Calculated properties

monolayer α-In2Se3-type In2S2Se whose planes run S, In, S, In, Se from the bottom, the polar form is the one with its fourfold metal below, in a form with sixfold metals and the middle anion off-centre, on the polar form's lattice; PBEsol (remark: not checked against measurements); ΔE_tot w.r.t. the polar polymorph 12.66 meV per 5-atom cell
single quintuple layer of In2Se2Te in the α-In2Se3 type with Se-In-Te-In-Se atomic sheets from the bottom, in a form with sixfold metals and the middle anion centred (AbCaB), on its own relaxed lattice; r2SCAN (remark: not checked against measurements); ΔE_tot w.r.t. the polar polymorph 39.68 meV per 5-atom cell